Simulation summary

1. BeAg2SnSe4 (I-42m, no. 121): SCAN+rVV10 (remark: doubtful: it includes the strain energy of another functional's geometry) ΔH_f -0.35 eV per atom
2. Cs3AsF6 (Fm-3m, no. 225): r2SCAN meta-GGA ΔH_f -2.66 eV per atom
3. ScAl2BP4 (Imm2, no. 44): DFT (PBEsol) ΔH_f -0.21 eV per atom
4. RaFe2Bi2 (I4/mmm, no. 139): MS-PBEl (remark: doubtful: it includes the strain energy of another functional's geometry) ΔH_f 0.02 eV per atom
5. Sc4RhLi2Ga (R-3m): r2SCAN meta-GGA ΔH_f -0.48 eV per atom
6. Ru3Co2Al5 (R-3m, no. 166): DFT-LDA ΔH_f -0.64 eV per atom
7. Ti3NbAl8 (Cm, no. 8): rev-vdW-DF2 (remark: doubtful: it includes the strain energy of another functional's geometry) ΔH_f -0.42 eV per atom
8. Ru2Pt4CoCu (C222): r2SCAN meta-GGA (remark: doubtful: it includes the strain energy of another functional's geometry) ΔH_f 0.03 eV per atom
9. BiSbS3 (Cc, no. 9): DFT-LDA (remark: doubtful: it includes the strain energy of another functional's geometry) ΔH_f -0.33 eV per atom
10. Ca2Al3GaB4O14 (R3, no. 146): r2SCAN meta-GGA ΔH_f -2.98 eV per atom
11. V2WCr2 (R-3m): r2SCAN meta-GGA ΔH_f 0.07 eV per atom
12. CsInSnF6 (P312): PBEsol+D3(BJ) (remark: doubtful: it relaxed to a cell whose proportions differ from the given one's by over 8%) ΔH_f -2.59 eV per atom